Formula  Space group  System  Functional  Remark  net magnetization [μ_B/atom]
InFe2Co9N3  P-3m1  -  N12  -  1.14
Rh4Co  C2/m  (001) surface, 11.2 Å film  r²SCAN  -  0.90
MoCo2  -  (001) thin film, about 8 Å thick ({0001} on the underlying hexagonal axes), with Al for the outermost Co  r²SCAN  -  0.39
Ba2CuP2O8  -  (001) thin film, about 13 Å thick, with S for the outermost O  HISS  -  0.08
Nb2Co3Cu  Ama2  -  r²SCAN  -  1.00
Ca2MgNi2O6  Amm2  -  PBEsol  -  0.15
Co(0001) slab  R-3m  14.7 Å film  r2SCAN+rVV10  -  1.86
Dy2O2S(11-20) slab  P-3m1  3.8 Å film  PBEsol  -  2.00
SrCoZnP  P4/nmm  (101) surface, 7.0 Å film  r²SCAN  -  0.00
Sc2Co3Cu2Au2  Fmm2  -  LDA  -  0.34
Mg3HfTiMnN6  C2  -  LDA  -  0.25
RhNi4  I4/mmm  -  optPBE-vdW  -  0.59
Ti2Co3Ga(10-10) slab  P-3m1  10.6 Å film  r2SCAN+rVV10  doubtful  0.38
MnHgTe2  R-3m  -  LDA  -  0.80
LaTaGe  -  (100) thin film, about 8 Å thick (on the ordered crystal's own axes), with Ce for the outermost La  r²SCAN  -  0.22
ZnRhF6(10-10) slab  R-3  7.2 Å film  r²SCAN  -  0.12
RhCoPt2(11-20) slab  R-3m  8.1 Å film  LDA  -  0.59
Nb2FeGa3(10-10) slab  P6_3/mmc  8.7 Å film  PBEsol  doubtful  0.00
Co3Cu(110) slab  P4/mmm  3.5 Å film  PBEsol+SOC  -  1.34
Pt2PdNi6  P42/mnm  (100) surface, 11.5 Å film  r²SCAN  -  0.69
Mn2Fe3Co2(110) slab  C2/m  11.4 Å film  r²SCAN  -  2.79
Fe4Pt  I4/m  -  HSE06  -  2.48
AmI2(001) slab  P2_1/c  11.4 Å film  PBEsol  -  2.33
AgSnMnTe3  -  (001) film, about 9 Å thick (on the ordered crystal's own axes), with Se for the outermost Te  LDA  -  0.67